{"compound": "gaseous F2⁺", "system": "doublet, cation of: fluorine", "method": "ωB97X-D3(BJ)", "r(F-F) [Å]": 1.277}